DFT results

We ran r2SCAN+U on KFe3(SeO4)2(OH)6 [R-3m] and found that its effective density of valence states at 300 K is 5.6e+19 per cm³, its distance to the next valence band of its spin is 0.78 eV and its distance to the valence top of the other spin is 0.50 eV.

When BiNiCrO5 [P-1] is calculated with r2SCAN+U, the effective density of valence states at 300 K is 1.7e+20 per cm³, the distance to the next valence band of its spin is 0.04 eV and the distance to the valence top of the other spin is 1.15 eV.